* PrOs4As12 [Im-3], 189Os Mössbauer spectrum: r²SCAN Os quadrupole coupling constant 10.63 mm/s, V_zz(Os) 14.9 ×10²¹ V/m², EFG asymmetry (Os) 0.00
* OsLu3 [Pnma], 189Os Mössbauer spectroscopy: r²SCAN Os quadrupole coupling constant 8.75 mm/s, V_zz(Os) 12.3 ×10²¹ V/m², EFG asymmetry (Os) 0.30
* OsThSi3 [I4mm], 189Os Mössbauer spectroscopy: r²SCAN Os quadrupole coupling constant -10.12 mm/s, V_zz(Os) -14.2 ×10²¹ V/m², EFG asymmetry (Os) 0.00
* OsUBa2O8 [P-1], 189Os Mössbauer spectroscopy: r²SCAN Os quadrupole coupling constant 6.88 mm/s, V_zz(Os) 9.66 ×10²¹ V/m², EFG asymmetry (Os) 0.73
* Ra2OsO6H [Cm], 189Os Mössbauer spectroscopy: r²SCAN Os quadrupole coupling constant 17.54 mm/s, V_zz(Os) 24.6 ×10²¹ V/m², EFG asymmetry (Os) 0.88
* OsO4 [I-42m], 189Os Mössbauer spectroscopy: r2SCAN+rVV10 Os quadrupole coupling constant 1.02 mm/s, V_zz(Os) 1.44 ×10²¹ V/m², EFG asymmetry (Os) 0.00
* OsZnYb2O6 [C2/m], 189Os Mössbauer spectroscopy: r²SCAN Os quadrupole coupling constant -2.96 mm/s, V_zz(Os) -4.16 ×10²¹ V/m², EFG asymmetry (Os) 0.95
* OsCrCsO6 [P312], 189Os Mössbauer spectroscopy: r²SCAN Os quadrupole coupling constant 5.78 mm/s, V_zz(Os) 8.11 ×10²¹ V/m², EFG asymmetry (Os) 0.26
* Os2La2Cl [P6_3/mmc], 189Os Mössbauer spectroscopy: r2SCAN+rVV10 Os quadrupole coupling constant 6.34 mm/s, V_zz(Os) 8.91 ×10²¹ V/m², EFG asymmetry (Os) 0.00
* Yb4Os6O19 [I23], 189Os Mössbauer spectrum: r²SCAN Os quadrupole coupling constant 15.29 mm/s, V_zz(Os) 21.5 ×10²¹ V/m², EFG asymmetry (Os) 0.81
* Os2NiBa4O12 [R-3m], 189Os Mössbauer spectroscopy: r²SCAN Os quadrupole coupling constant -4.13 mm/s, V_zz(Os) -5.80 ×10²¹ V/m², EFG asymmetry (Os) 0.00
* OsKBr6 [R-3m], 189Os Mössbauer spectroscopy: r2SCAN+rVV10 Os quadrupole coupling constant 2.13 mm/s, V_zz(Os) 2.99 ×10²¹ V/m², EFG asymmetry (Os) 0.00